Within transition-state theory on rev-vdW-DF2//r2SCAN+rVV10, H2 adsorbed on a full inhibitor layer of N,N-dimethylaniline (bound by PhNMe2 → C8H10N* + ½ H2; 2.0 per nm²) on W (110), bare (1.48 nm² cell) (remark: r2SCAN+rVV10 missed its lab check on layers' densities and losses) is found to have a common logarithm of k$_{des}$ in s⁻¹ for the molecularly adsorbed species leaving intact at 250 °C of 13.0, a common logarithm of k$_{des}$ in s⁻¹ for the molecularly adsorbed species leaving intact at 350 °C of 13.0 and a common logarithm of k$_{des}$ in s⁻¹ for the molecularly adsorbed species leaving intact at 450 °C of 12.9.
The reaction [C4H9S]* + Ru(tmm)(CO)3 → [C4H9S]Ru(tmm)(CO)2* + CO (Ru(tmm)(CO)3 = tricarbonyl(trimethylenemethane)ruthenium) at a full inhibitor layer of butanethiol (bound by BuSH + F* → C4H9S* + HF; 4.2 per nm²), less one molecule per cell, on a-HfO$_{2}$ with 6.7 F/nm² (1.19 nm² cell) was studied in r2SCAN+rVV10 (remark: an unconfirmed saddle; one patch of a glass that a learned potential made; the slab has a lower form), where its Bader partial charge on the reacting S atom in the transition-state structure equals -0.64 e, its Bader partial charge on the reacting Ru atom in the transition-state structure equals 0.84 e and its Bader partial charge on the reacting C atom in the transition-state structure equals 1.13 e.